Computed values

intermediate in the aqueous cleavage of the Ge-O bond of Ge(GeH3)3-OGeH3 (a cluster model of germanium's native oxide) by acid hydrolysis with H3O⁺, 3 further explicit waters, etchant at 1 mol/L, associative path; at this point: adduct by ωB97M-V/SMD//B3LYP-D4 => Ge-O Wiberg bond order (bond to the leaving group) 0.20, intrinsic atomic orbital charge on the central Ge 0.37 e, intrinsic atomic orbital charge on the leaving O -0.81 e
fourth transition state in the aqueous cleavage of the Ge-O bond of GeF3-OSi(OH)3 (a cluster model of a silicate of Ge) by H2O2 (keeping its O-O bond), 3 further explicit waters, etchant at 1 mol/L, associative path; at this point: Ge-O breaks by ωB97M-V/SMD//B3LYP-D4 => Ge-O Wiberg bond order (bond to the leaving group) 0.08, intrinsic atomic orbital charge on the central Ge 1.86 e, intrinsic atomic orbital charge on the leaving O -0.89 e
fourth transition state in the aqueous cleavage of the Ge-O bond of Ge(OH)3-OGe(OH)3 (a cluster model of GeO2) by oxalic acid, 3 further explicit waters, etchant at 1 mol/L, associative path; at this point: H transfer by ωB97M-V/SMD//B3LYP-D4 => Ge-O Wiberg bond order (bond to the leaving group) 0.54, intrinsic atomic orbital charge on the central Ge 1.70 e, intrinsic atomic orbital charge on the leaving O -0.86 e